Computed values

cubic Si(111)/rhombohedral GeSb2Te4(0001) heterointerface
functional: r²SCAN+rVV10 with HSE06 band edges
remark: this method missed its lab check
valence band offset E_v(Si) − E_v(GeSb2Te4): -0.12 eV
conduction band offset E_c(Si) − E_c(GeSb2Te4): 0.87 eV

tetragonal Cu2HgSiTe4(001)/cubic PbSe(100) heterointerface
functional: r²SCAN+rVV10 with HSE06 band edges
remark: this method missed its lab check
valence band offset E_v(Cu2HgSiTe4) − E_v(PbSe): 0.22 eV
conduction band offset E_c(Cu2HgSiTe4) − E_c(PbSe): 0.69 eV

P-4m2 Si3Ge(112) [diamond structure (110)] on I-42d CuAlS2(110)
functional: r²SCAN+rVV10
remark: not checked against measurements
valence band offset E_v(Si3Ge) − E_v(CuAlS2): 1.00 eV
conduction band offset E_c(Si3Ge) − E_c(CuAlS2): -0.79 eV

cubic CrN(100)/tetragonal AlInAs2(001) [zincblende (100)] heterointerface
functional: r²SCAN+rVV10 with HSE06 band edges
remark: this method missed its lab check
valence band offset E_v(CrN) − E_v(AlInAs2): -0.54 eV
conduction band offset E_c(CrN) − E_c(AlInAs2): -0.33 eV

cubic MgSc2S4(100)/tetragonal Ca4Sb2O(001) heterointerface
functional: r²SCAN+rVV10 with HSE06 band edges
remark: this method missed its lab check
valence band offset E_v(MgSc2S4) − E_v(Ca4Sb2O): -2.14 eV
conduction band offset E_c(MgSc2S4) − E_c(Ca4Sb2O): -0.89 eV

tetragonal TeO2(101)/trigonal GaAsO4(0001) heterointerface
functional: r²SCAN+rVV10 with HSE06 band edges
valence band offset E_v(TeO2) − E_v(GaAsO4): 1.10 eV
conduction band offset E_c(TeO2) − E_c(GaAsO4): -0.09 eV

4H SiC(0001)A/trigonal MgO2H2(0001) heterointerface
functional: r²SCAN+rVV10 with HSE06 band edges
valence band offset E_v(SiC) − E_v(MgO2H2): -1.26 eV
conduction band offset E_c(SiC) − E_c(MgO2H2): -4.66 eV

cubic Si(100)/rhombohedral Ba2BiSbO6(01-12) heterointerface
functional: r²SCAN+rVV10 with HSE06 band edges
valence band offset E_v(Si) − E_v(Ba2BiSbO6): 1.37 eV
conduction band offset E_c(Si) − E_c(Ba2BiSbO6): -0.11 eV

I-42d CdSnP2(101) on I-42d AgAlSe2(101)
functional: hybrid DFT (HSE06)
remark: this method missed its lab check
valence band offset E_v(CdSnP2) − E_v(AgAlSe2): 0.37 eV
conduction band offset E_c(CdSnP2) − E_c(AgAlSe2): -0.73 eV

cubic PbTiO3(100)/rhombohedral MoS2(0001) heterointerface
functional: r²SCAN+rVV10 with HSE06 band edges
valence band offset E_v(PbTiO3) − E_v(MoS2): -0.38 eV
conduction band offset E_c(PbTiO3) − E_c(MoS2): 0.90 eV

orthorhombic FeSe2(101)/cubic GaAs(110) heterointerface
functional: r²SCAN+rVV10 with HSE06 band edges
valence band offset E_v(FeSe2) − E_v(GaAs): -0.23 eV
conduction band offset E_c(FeSe2) − E_c(GaAs): 0.01 eV

tetragonal HgI2(001)/SiO2(001) [I-42d] heterointerface
functional: r²SCAN+rVV10 with HSE06 band edges
valence band offset E_v(HgI2) − E_v(SiO2): 3.59 eV
conduction band offset E_c(HgI2) − E_c(SiO2): -2.47 eV

tetragonal ZnSnP2(101)/tetragonal CuAlSe2(101) heterointerface, coincidence cell 2
functional: r²SCAN+rVV10 with HSE06 band edges
remark: this method missed its lab check
valence band offset E_v(ZnSnP2) − E_v(CuAlSe2): 0.50 eV
conduction band offset E_c(ZnSnP2) − E_c(CuAlSe2): -0.10 eV

orthorhombic SnS(100)/monoclinic Sb2AsS2(20-1) heterointerface
functional: r²SCAN+rVV10 with HSE06 band edges
remark: this method missed its lab check
valence band offset E_v(SnS) − E_v(Sb2AsS2): -0.23 eV
conduction band offset E_c(SnS) − E_c(Sb2AsS2): 0.30 eV

rhombohedral Ba3P2O8(0001)/trigonal GeO2(10-10) heterointerface
functional: r²SCAN+rVV10 with HSE06 band edges
valence band offset E_v(Ba3P2O8) − E_v(GeO2): 1.61 eV
conduction band offset E_c(Ba3P2O8) − E_c(GeO2): 3.24 eV

orthorhombic Ag2O3(110)/cubic PbS(111) heterointerface
functional: r²SCAN+rVV10 with HSE06 band edges
remark: this method missed its lab check
valence band offset E_v(Ag2O3) − E_v(PbS): -1.56 eV
conduction band offset E_c(Ag2O3) − E_c(PbS): -0.19 eV

orthorhombic FeSe2(101)/tetragonal InGaAs2(001) [zincblende (100)] heterointerface
functional: r²SCAN+rVV10 with HSE06 band edges
valence band offset E_v(FeSe2) − E_v(InGaAs2): -0.26 eV
conduction band offset E_c(FeSe2) − E_c(InGaAs2): 0.74 eV

I4/mmm Ca4P2O(001) on Pnma Cd2GeAs4(001)
functional: r²SCAN+rVV10 with HSE06 band edges
valence band offset E_v(Ca4P2O) − E_v(Cd2GeAs4): -0.66 eV
conduction band offset E_c(Ca4P2O) − E_c(Cd2GeAs4): 0.65 eV

tetragonal PbTiO3(100)/tetragonal Bi2OS2(001) heterointerface
functional: r²SCAN+rVV10 with HSE06 band edges
valence band offset E_v(PbTiO3) − E_v(Bi2OS2): -0.95 eV
conduction band offset E_c(PbTiO3) − E_c(Bi2OS2): 1.23 eV

Fm-3m SrSe(100) on Fd-3m ZnAl2S4(100)
functional: r²SCAN+rVV10 with HSE06 band edges
remark: this method missed its lab check
valence band offset E_v(SrSe) − E_v(ZnAl2S4): 0.62 eV
conduction band offset E_c(SrSe) − E_c(ZnAl2S4): 0.15 eV

orthorhombic BiNbO4(010)/trigonal Ba5Nb4O15(0001) heterointerface
functional: r²SCAN+rVV10 with HSE06 band edges
remark: this method missed its lab check
valence band offset E_v(BiNbO4) − E_v(Ba5Nb4O15): 0.00 eV
conduction band offset E_c(BiNbO4) − E_c(Ba5Nb4O15): -0.08 eV

orthorhombic ZnAs(010)/rhombohedral Ba3V2O8(01-12) heterointerface
functional: r²SCAN+rVV10 with HSE06 band edges
valence band offset E_v(ZnAs) − E_v(Ba3V2O8): 2.78 eV
conduction band offset E_c(ZnAs) − E_c(Ba3V2O8): -1.65 eV

tetragonal ZnSiAs2(110)/cubic SiGe(110) heterointerface
functional: r²SCAN+rVV10
remark: not checked against measurements
valence band offset E_v(ZnSiAs2) − E_v(SiGe): -0.46 eV
conduction band offset E_c(ZnSiAs2) − E_c(SiGe): 0.18 eV

tetragonal Ga2AsP(001) [zincblende (100)]/tetragonal ZnGeAs2(100) heterointerface, coincidence cell 3
functional: r²SCAN+rVV10 with dielectric-dependent hybrid r²SCAN band edges
remark: not checked against measurements
valence band offset E_v(Ga2AsP) − E_v(ZnGeAs2): -0.34 eV
conduction band offset E_c(Ga2AsP) − E_c(ZnGeAs2): 0.53 eV